First-principles data

Calculations on GdIn<sub>2</sub>Rh (Cmcm) with r²SCAN yield an electronic density of states at the Fermi level N(E<sub>F</sub>) of 0.49 per eV per atom.
With r²SCAN, we obtain for Al<sub>3</sub>C<sub>3</sub>Cr<sub>4</sub>Ti<sub>2</sub> (C2/c) an electronic density of states at the Fermi level N(E<sub>F</sub>) of 0.39 per eV per atom.
With r²SCAN, we obtain for Mg<sub>3</sub>MnPd<sub>6</sub> (P2<sub>1</sub>/m) an electronic density of states at the Fermi level N(E<sub>F</sub>) of 0.28 per eV per atom.
With r²SCAN, we obtain for LaRuIr2Ga4 (R-3m) an electronic density of states at the Fermi level N(E<sub>F</sub>) of 0.36 per eV per atom.
With r2SCAN+rVV10, we obtain for ClSe<sub>2</sub>U (Cmcm) an electronic density of states at the Fermi level N(E<sub>F</sub>) of 0.35 per eV per atom.
With r²SCAN, we obtain for Ba2Rh2In (C2/c) an electronic density of states at the Fermi level N(E<sub>F</sub>) of 0.49 per eV per atom.
Calculations on Co<sub>2</sub>In<sub>3</sub>Ti<sub>3</sub> (P-62m) with r²SCAN yield an electronic density of states at the Fermi level N(E<sub>F</sub>) of 0.50 per eV per atom.
Calculations on Ni<sub>3</sub>Pt (Pmm2) with r²SCAN yield an electronic density of states at the Fermi level N(E<sub>F</sub>) of 1.19 per eV per atom.
With r2SCAN+rVV10, we obtain for BiCdNa (P6<sub>3</sub>mc) an electronic density of states at the Fermi level N(E<sub>F</sub>) of 0.014 per eV per atom.
With r2SCAN+U, we obtain for CaGa<sub>4</sub>Mn<sub>3</sub>O<sub>12</sub> (Im-3) an electronic density of states at the Fermi level N(E<sub>F</sub>) of 0.30 per eV per atom.
With r²SCAN, we obtain for Ca3Pt8In (R3m) an electronic density of states at the Fermi level N(E<sub>F</sub>) of 0.45 per eV per atom.
With r²SCAN, we obtain for Ca<sub>2</sub>GaNi<sub>9</sub> (Cmmm) an electronic density of states at the Fermi level N(E<sub>F</sub>) of 0.73 per eV per atom.
With r²SCAN, we obtain for Zr2AgGe2 (P4/mbm) an electronic density of states at the Fermi level N(E<sub>F</sub>) of 0.30 per eV per atom.
Calculations on Al<sub>12</sub>CaPt<sub>6</sub> (R-3m) with r²SCAN yield an electronic density of states at the Fermi level N(E<sub>F</sub>) of 0.15 per eV per atom.
With r²SCAN, we obtain for Rh<sub>5</sub>Si<sub>3</sub> (Pbam) an electronic density of states at the Fermi level N(E<sub>F</sub>) of 0.51 per eV per atom.
Calculations on LaSb2P (Pm) with r2SCAN+rVV10 yield an electronic density of states at the Fermi level N(E<sub>F</sub>) of 0.012 per eV per atom.
With r²SCAN, we obtain for AuLa<sub>2</sub>Zn<sub>3</sub> (Pmm2) an electronic density of states at the Fermi level N(E<sub>F</sub>) of 0.83 per eV per atom.
Calculations on Co<sub>2</sub>NbNi (R-3m) with r²SCAN yield an electronic density of states at the Fermi level N(E<sub>F</sub>) of 0.48 per eV per atom.
With r2SCAN+rVV10, we obtain for AgBa<sub>2</sub>PuS<sub>5</sub> (Cmc2<sub>1</sub>) an electronic density of states at the Fermi level N(E<sub>F</sub>) of 0.52 per eV per atom.
With r²SCAN, we obtain for La2Pt6P3 (I41/amd) an electronic density of states at the Fermi level N(E<sub>F</sub>) of 0.47 per eV per atom.
With r²SCAN, we obtain for BaPdPtGa2 (P4/nmm) an electronic density of states at the Fermi level N(E<sub>F</sub>) of 0.54 per eV per atom.
Calculations on Hf<sub>6</sub>Sb<sub>2</sub>W (P-62m) with r²SCAN yield an electronic density of states at the Fermi level N(E<sub>F</sub>) of 0.61 per eV per atom.
With r²SCAN, we obtain for Co<sub>2</sub>NiZn<sub>8</sub> (Immm) an electronic density of states at the Fermi level N(E<sub>F</sub>) of 0.26 per eV per atom.
With r²SCAN, we obtain for LaPt2In5 (Immm) an electronic density of states at the Fermi level N(E<sub>F</sub>) of 0.33 per eV per atom.
With r²SCAN, we obtain for Au<sub>5</sub>Pt<sub>3</sub> (P2/m) an electronic density of states at the Fermi level N(E<sub>F</sub>) of 0.39 per eV per atom.
With r²SCAN, we obtain for parkerite-type Bi<sub>2</sub>Rh<sub>3</sub>Se<sub>2</sub> an electronic density of states at the Fermi level N(E<sub>F</sub>) of 0.41 per eV per atom.
With r²SCAN, we obtain for CoRh<sub>2</sub>V<sub>3</sub> (Cmmm) an electronic density of states at the Fermi level N(E<sub>F</sub>) of 0.86 per eV per atom.
With r²SCAN, we obtain for AgAuMnZn (F-43m) an electronic density of states at the Fermi level N(E<sub>F</sub>) of 0.35 per eV per atom.
With r²SCAN, we obtain for FeRuSi<sub>2</sub>Y<sub>2</sub> (P-4m2) an electronic density of states at the Fermi level N(E<sub>F</sub>) of 0.47 per eV per atom.
Calculations on AgCa<sub>3</sub>In<sub>12</sub> (P4/mmm) with r²SCAN yield an electronic density of states at the Fermi level N(E<sub>F</sub>) of 0.43 per eV per atom.
With r²SCAN, we obtain for AgBiPd<sub>2</sub> (Fm-3m) an electronic density of states at the Fermi level N(E<sub>F</sub>) of 0.34 per eV per atom.
With r²SCAN, we obtain for CaGaLa<sub>2</sub> (Cmcm) an electronic density of states at the Fermi level N(E<sub>F</sub>) of 0.88 per eV per atom.